| Crystal | Symmetry | Method | Remark | Formation energy per atom [eV atom⁻¹] |
|---|---|---|---|---|
| LiCdAs | P63mc | PBEsol+D3(BJ) | doubtful: it includes the strain energy of another functional's geometry | -0.4 |